DFT results

amorphous SiO2 dried to 1.4 free OH per nm², with strained Si atoms exposed, HfCl4 adsorbed on a full inhibitor layer of (dimethylamino)trimethylsilane (bound by SiMe3(NMe2) → SiC3H9* + C2H6N*; 0.7 per nm²), 1.45 nm² cell by optB88-vdW//r²SCAN+rVV10 (remark: not checked against measurements; one patch of a glass that a learned potential made; the slab has a lower form) -> E_ads of the molecule (negative = bound) -1.04 eV
bare Ru(0001) surface, HfCl4 adsorbed on a full inhibitor layer of CF3C2H4SH (bound by CF3C2H4SH → C3H4SF3* + ½ H2; 5.7 per nm²), less one molecule per cell,, 1.57 nm² cell by r²SCAN+rVV10 (remark: not checked against measurements; the reference layer relaxed to a lower form) -> E_ads of the molecule (negative = bound) -0.43 eV